First-principles data

Within r2SCAN+rVV10, gold replacing antimony in orthorhombic Sb2Se3 (4c site, 6-fold coordinated by selenium, average site–Se distance 2.95 Å) is found to have a d_min(Au–Se), q = +4 of 2.46 Å, a Δr(Au) from the lattice site, q = +4 of 0.70 Å, a d_min(Au–Se), q = 0 of 2.49 Å, a Δr(Au) from the lattice site, q = 0 of 1.00 Å, a d_min(Au–Se), q = -1 of 2.54 Å and a Δr(Au) from the lattice site, q = -1 of 1.04 Å.